Simulation summary

Cd5 Hg2 Se7 (R3m) / PET-MAD-S 1.6 (machine-learned potential) / E_f -0.62 eV per atom
Hf1 Pd12 Ti1 V2 (I4/mmm) / r2SCAN / magnetic moment 0.19 Bohr magnetons per atom